According to ωB97M-V/C-PCM//B3LYP-D4 with no outer waters, the substitution step from [Ti(OH)₄(H₂O)₂] + CH₂O₂ to [TiO(CHO₂)(OH)(H₂O)₃] + H₂O in water (ligand, in any protonation state: formate) (remark: not checked against measurements, and ωB97M-V/SMD's mean absolute error on binding constants is 8.1 log units) has a common logarithm of the reaction equilibrium constant at 25 °C of 1.7.